DFT results

| Crystal | Space group | System | Method | Remark | Result |
|---|---|---|---|---|---|
| NiIn2Te4 | I-4 | Sb on the Te site (Sb(Te)), 1 in 20 | PBEsol | - | DOS within ~0.4 eV of E_F 0.640 states/eV per atom |
| Mn2TiCrTe6 | R3 | Bi on the Mn site (Bi(Mn)) (next to 6 Te and 1 Ti), 1 in 8 | PBEsol | - | DOS within ~0.4 eV of E_F 0.652 states/eV per atom; spin polarisation of the electronic states near the Fermi level 4.07 %; total spin moment per cell 6.842 μ_B; maximum spin magnetic moment on a single atom 3.521 μ_B |
| Ti6N | P-31m | O substituting for N, 1 in 4 | HSE06 | - | DOS within ~0.4 eV of E_F 0.460 states/eV per atom |
| BaMg2AuSi | I4mm | - | HSE06 | - | DOS within ~0.4 eV of E_F 0.351 states/eV per atom |
| AuAg3 | I4/mmm | Cu on the Au site (Cu(Au)), 1 in 8 | r2SCAN+SOC | - | DOS within ~0.4 eV of E_F 0.262 states/eV per atom |
| Be2Hf | P6/mmm | - | r2SCAN+SOC | - | DOS within ~0.4 eV of E_F 0.514 states/eV per atom |
| IrPt3Sb8 | R-3 | - | r2SCAN+rVV10+SOC | doubtful | DOS within ~0.4 eV of E_F 0.384 states/eV per atom |
| Ni4GeSi3 | Cmc21 | - | HSE12 | - | DOS within ~0.4 eV of E_F 0.179 states/eV per atom |
| Y2Ni4GeAs3 | P-4m2 | - | LDA | - | DOS within ~0.4 eV of E_F 0.482 states/eV per atom |
| Ba2InGa7 | P-4m2 | - | HSE06 | - | DOS within ~0.4 eV of E_F 0.238 states/eV per atom |
| Ni3ZnSi2 | P6/mmm | neutral Zn vacancy, 36-atom cell | PBEsol | - | DOS within ~0.4 eV of E_F 0.457 states/eV per atom |
| PtCu5Zn6 | Immm | neutral Cu-on-Zn antisite (Cu(Zn)) (next to 7 Cu, 1 Pt and 4 Zn), 36-atom cell | PBEsol | - | DOS within ~0.4 eV of E_F 0.278 states/eV per atom |
| TiSn2PtS8 | P2/m | neutral H interstitial (H(i)), 24-atom cell | r2SCAN+D3(BJ)-ATM+SOC | - | DOS within ~0.4 eV of E_F 0.141 states/eV per atom |
| Cu3SbTe4 | I-42m | - | PBEsol | - | DOS within ~0.4 eV of E_F 0.397 states/eV per atom |
| NbNiAl2 | P4/mmm | Cd on the Al site (Cd(Al)), 1 in 16 | r2SCAN+rVV10 | - | DOS within ~0.4 eV of E_F 0.392 states/eV per atom |
| Au12AgIn3 | Amm2 | neutral In-on-Au antisite (site 2 of 6), 32-atom cell | r2SCAN-L | - | DOS within ~0.4 eV of E_F 0.299 states/eV per atom |